First-principles data

Formula & Symmetry & Case & Functional & Lowest zone-center optical phonon frequency (negative if imaginary) [cm-1] \\
\hline
purple plague (AuAl2) & Fm-3m & +1% uniaxial strain along [111] & DFT-LDA & 230.5 \\
cubic disilver oxide & - & - & MACE-MPA-0 (machine-learned potential) & 29.05 \\